Computed values

compound  space group  case  method  remark  result
Bi3SbTe6  R-3m, rhombohedral  B interstitial defect, ordered alloy, at the chemical-potential limit that minimizes the defect formation energy, μ_B = 0 eV referenced to the element  r2SCAN+rVV10 with HSE06 band edges  a lower state may be missing; not checked against measurements  defect formation energy at the valence band maximum (q = +3) 1.10 eV; defect formation energy at the valence band maximum (q = +2) 1.46 eV; defect formation energy at the valence band maximum (q = +1) 1.79 eV; defect formation energy at the valence band maximum (q = -1) 3.67 eV; formation energy ΔEf with the Fermi level at the center of the bandgap 2.14 eV
cristobalite-like germanium diselenide  I-42d, tetragonal  F substituting for Se, at the chemical-potential limit giving the lowest formation energy, Δμ(F) = -3.32 eV, Δμ(Se) = -0.42 eV (elemental references)  r2SCAN+rVV10 with HSE06 band edges  an unsure finite-size correction; not checked against measurements  defect formation energy at the valence band maximum (q = -3) 6.77 eV
ordered Mg0.125Zn0.875Se  F-43m, cubic  Ba substituting for Mg, chemically ordered alloy, growth conditions giving the lowest formation energy, Δμ(Ba) = -4.69 eV, Δμ(Mg) = -2.86 eV with respect to elemental Ba and Mg  r2SCAN with HSE06 band edges  not converged with the cell's size; not checked against measurements  defect formation energy at the valence band maximum (q = +2) 2.50 eV; defect formation energy at the valence band maximum (q = 0) 2.51 eV; formation energy ΔEf with the Fermi level at the center of the bandgap 2.51 eV
BiSbTe3  P2/m, monoclinic  Al substituting for Bi, chemically ordered alloy, growth conditions giving the lowest formation energy, Δμ(Al) = -1.28 eV, Δμ(Bi) = -0.63 eV with respect to elemental Al and Bi  r2SCAN+rVV10 with HSE06 band edges  an unsure finite-size correction; not checked against measurements  defect formation energy at the valence band maximum (q = 0) 0.39 eV; formation energy ΔEf with the Fermi level at the center of the bandgap 0.39 eV
ordered ZnSe0.25S0.75  P-43m, cubic  P substituting for S, chemically ordered alloy, growth conditions giving the lowest formation energy, Δμ(P) = -0.4 eV, Δμ(S) = -1.77 eV with respect to elemental P and S  r2SCAN with HSE06 band edges  not checked against measurements  defect formation energy at the valence band maximum (q = +2) 1.09 eV; defect formation energy at the valence band maximum (q = -1) 2.06 eV; formation energy ΔEf with the Fermi level at the center of the bandgap 0.54 eV
2H-tungsten disulfide  P63/mmc, hexagonal  Ti interstitial defect, Δμi = 0 for all elements, relative to the elemental phases  HSE  a lower state may be missing; a hybrid suits this metal reservoir poorly; not checked against measurements  defect formation energy at the valence band maximum (q = +2) -0.28 eV
ordered Ga0.25Al0.75P  P-43m, cubic  Ag interstitial defect, ordered alloy, at the chemical-potential limit that minimizes the defect formation energy, μ_Ag = 0 eV referenced to the element  r2SCAN with HSE06 band edges  a lower state may be missing; the defect may not keep this charge in a larger cell; not checked against measurements  defect formation energy at the valence band maximum (q = +2) 1.88 eV
B1 lead sulfide  -  Ge substituting for Pb, at the chemical-potential limit giving the lowest formation energy, Δμ(Ge) = 0 eV, Δμ(Pb) = -0.63 eV (elemental references)  r2SCAN+rVV10 with HSE06 band edges  not checked against measurements  defect formation energy at the valence band maximum (q = 0) 0.54 eV; formation energy ΔEf with the Fermi level at the center of the bandgap 0.54 eV
Aurivillius-phase strontium bismuth tantalate  Cmc21, orthorhombic  Au interstitial defect, best-case growth conditions for incorporation, μ_Au = 0 eV with the elemental standard state as zero  r2SCAN with HSE06 band edges  a lower state may be missing; not checked against measurements  defect formation energy at the valence band maximum (q = +4) -3.48 eV; defect formation energy at the valence band maximum (q = +3) -2.67 eV; defect formation energy at the valence band maximum (q = +2) -0.58 eV; defect formation energy at the valence band maximum (q = +1) 0.71 eV; defect formation energy at the valence band maximum (q = 0) 4.36 eV; defect formation energy at the valence band maximum (q = -1) 7.06 eV
c-silicon  -  substitutional Ni impurity, Δμi = 0 for all elements, relative to the elemental phases  HSE  a hybrid suits this metal reservoir poorly; not checked against measurements  defect formation energy at the valence band maximum (q = +1) 1.86 eV
ordered Hf0.5Zr0.5O2  P-1, triclinic  Rh substituting for Zr, ordered compound, μi set to the pure elements  HSE  an unsure finite-size correction; a hybrid suits this metal reservoir poorly; not checked against measurements  defect formation energy at the valence band maximum (q = -5) 30.79 eV
ordered Ga0.75Al0.25P  P-43m, cubic  Ca substituting for Al, chemically ordered alloy, growth conditions giving the lowest formation energy, Δμ(Ca) = -2.4 eV, Δμ(Al) = -1.25 eV with respect to elemental Ca and Al  r2SCAN with HSE06 band edges  not converged with the cell's size; the defect may not keep this charge in a larger cell; not checked against measurements  defect formation energy at the valence band maximum (q = +2) 3.93 eV
B-niobium pentoxide  C2/c, monoclinic  Zn substituting for Nb, Δμ_Zn = 0 eV, Δμ_Nb = 0 eV, relative to the elemental phases  r2SCAN with HSE06 band edges  not checked against measurements  defect formation energy at the valence band maximum (q = -3) 14.10 eV; formation energy ΔEf with the Fermi level at the center of the bandgap 8.01 eV
wurtzite cadmium selenide  P63mc, hexagonal  Pt substituting for Cd, at the chemical-potential limit giving the lowest formation energy, Δμ(Pt) = -0.2 eV, Δμ(Cd) = -0.89 eV (elemental references)  r2SCAN+rVV10 with HSE06 band edges  not checked against measurements  defect formation energy at the valence band maximum (q = +3) 2.01 eV; defect formation energy at the valence band maximum (q = +2) 1.67 eV; defect formation energy at the valence band maximum (q = +1) 1.60 eV; defect formation energy at the valence band maximum (q = 0) 2.23 eV; defect formation energy at the valence band maximum (q = -1) 3.67 eV; defect formation energy at the valence band maximum (q = -2) 5.56 eV
zircon (ZrSiO4)  -  Ti interstitial defect, Δμi = 0 for all elements, relative to the elemental phases  HSE  a lower state may be missing; a hybrid suits this metal reservoir poorly; not checked against measurements  defect formation energy at the valence band maximum (q = 0) 4.31 eV; defect formation energy at the valence band maximum (q = -1) 10.18 eV; defect formation energy at the valence band maximum (q = -2) 16.49 eV
beta-gallium oxide  C2/m, monoclinic  C interstitial defect, best-case growth conditions for incorporation, μ_C = 0 eV with the elemental standard state as zero  r2SCAN with HSE06 band edges  a lower state may be missing; not checked against measurements  defect formation energy at the valence band maximum (q = -1) 8.67 eV; defect formation energy at the valence band maximum (q = -2) 12.49 eV
ordered AlSb0.125As0.875  F-43m, cubic  Ni substituting for Al, site 16e of an ordered alloy, neighbours 3×As and 1×Sb, ⟨d⟩ = 2.49 Å, most favourable growth regime, elemental-referenced chemical potentials of -0.8 eV (Ni) and -0.54 eV (Al)  r2SCAN with HSE06 band edges  not checked against measurements  defect formation energy at the valence band maximum (q = +1) 2.20 eV; defect formation energy at the valence band maximum (q = 0) 2.33 eV; defect formation energy at the valence band maximum (q = -1) 3.09 eV; defect formation energy at the valence band maximum (q = -2) 4.91 eV; formation energy ΔEf with the Fermi level at the center of the bandgap 2.26 eV
rhombohedral bismuth selenide  R-3m, rhombohedral  Ag substituting for Bi, at the chemical-potential limit giving the lowest formation energy, Δμ(Ag) = -0.21 eV, Δμ(Bi) = -1.06 eV (elemental references)  r2SCAN+rVV10 with HSE06 band edges  not checked against measurements  defect formation energy at the valence band maximum (q = -1) 1.25 eV; defect formation energy at the valence band maximum (q = -2) 1.31 eV; formation energy ΔEf with the Fermi level at the center of the bandgap 0.50 eV
bromellite (beryllium oxide)  -  Cr interstitial defect, best-case growth conditions for incorporation, μ_Cr = 0 eV with the elemental standard state as zero  r2SCAN with HSE06 band edges  a lower state may be missing; an unsure finite-size correction; not checked against measurements  defect formation energy at the valence band maximum (q = +4) -4.33 eV; defect formation energy at the valence band maximum (q = +3) -4.08 eV; defect formation energy at the valence band maximum (q = +2) -0.03 eV; defect formation energy at the valence band maximum (q = -3) 36.31 eV; defect formation energy at the valence band maximum (q = -4) 45.56 eV; formation energy ΔEf with the Fermi level at the center of the bandgap 9.54 eV
ordered In0.5Al0.5P  P-4m2, tetragonal  La substituting for In, at the chemical-potential limit giving the lowest formation energy, Δμ(La) = -2.87 eV, Δμ(In) = 0 eV (elemental references)  r2SCAN with HSE06 band edges  the defect may not keep this charge in a larger cell; not checked against measurements  defect formation energy at the valence band maximum (q = +2) 3.15 eV; defect formation energy at the valence band maximum (q = +1) 2.60 eV
HfSiO4  I41/amd  interstitial Ag, in the growth that favours it most, with chemical potentials relative to the elements of 0 eV for Ag  r2SCAN with HSE06 band edges  a lower state may be missing; not checked against measurements  defect formation energy at the valence band maximum (q = +2) 0.52 eV; defect formation energy at the valence band maximum (q = +1) 1.96 eV; defect formation energy at the valence band maximum (q = 0) 7.57 eV; defect formation energy at the valence band maximum (q = -1) 12.59 eV; formation energy ΔEf with the Fermi level at the center of the bandgap 5.58 eV
alpha-AlF3  R-3c  interstitial Au, in the growth that favours it most, with chemical potentials relative to the elements of 0 eV for Au  r2SCAN with HSE06 band edges  a lower state may be missing; an unsure finite-size correction; not checked against measurements  defect formation energy at the valence band maximum (q = +3) -2.36 eV; defect formation energy at the valence band maximum (q = +2) -2.44 eV
Pb2ZrTiO6  R3m  Rh on Zr's site, in the growth that favours it most, with chemical potentials relative to the elements of -0.62 eV for Rh and -8.84 eV for Zr  r2SCAN with HSE06 band edges  not checked against measurements  defect formation energy at the valence band maximum (q = -4) 10.77 eV; defect formation energy at the valence band maximum (q = -5) 13.41 eV; formation energy ΔEf with the Fermi level at the center of the bandgap -0.13 eV
ordered In0.25Al0.75As  P-43m, cubic  Hf substituting for In, chemically ordered alloy, growth conditions giving the lowest formation energy, Δμ(Hf) = -1.52 eV, Δμ(In) = 0 eV with respect to elemental Hf and In  r2SCAN with HSE06 band edges + a polaron self-interaction correction  not checked against measurements  defect formation energy at the valence band maximum (q = 0) 2.43 eV
antiferroelectric lead zirconate  -  Nb substituting for Pb, on the 4h site with 8 O neighbours at a mean 2.73 Å, elemental reservoirs  HSE  an unsure finite-size correction; a hybrid suits this metal reservoir poorly; not checked against measurements  defect formation energy at the valence band maximum (q = -5) 18.14 eV
ordered AlSb0.75As0.25  P-43m, cubic  Sr substituting for Al, chemically ordered alloy, growth conditions giving the lowest formation energy, Δμ(Sr) = -2.3 eV, Δμ(Al) = -0.42 eV with respect to elemental Sr and Al  r2SCAN+rVV10 with HSE06 band edges  not converged with the cell's size; the defect may not keep this charge in a larger cell; not checked against measurements  defect formation energy at the valence band maximum (q = +2) 2.93 eV
α-silicon nitride  -  Ti substituting for Si, at the 6c position, 4 × N at ⟨d⟩ = 1.74 Å, under the growth limit most favourable to the dopant (Δμ_Ti = -2.87 eV, Δμ_Si = -1.6 eV, zero = pure element)  r2SCAN with HSE06 band edges  an unsure finite-size correction; not checked against measurements  defect formation energy at the valence band maximum (q = -3) 17.14 eV
ScAl7N8  Cm  Br on N's site, an ordered alloy, on the 2a site with 4 Al neighbours at a mean 1.94 Å, in the growth that favours it most, with chemical potentials relative to the elements of -2.19 eV for Br and -3.05 eV for N  r2SCAN with HSE06 band edges  the host itself is unstable; the chemical potentials are unsure; not converged with the cell's size; not checked against measurements  defect formation energy at the valence band maximum (q = +2) -2.73 eV; formation energy ΔEf with the Fermi level at the center of the bandgap 2.62 eV